Computed values

Within HSE06, trigonal FeCsO₆I (P312) (at 5 GPa) is found to have a calculated VBM–CBM gap of 3.16 eV.
Al2NP (R3m) (at 4 GPa) was studied in HSE06, where its calculated VBM–CBM gap equals 0.33 eV.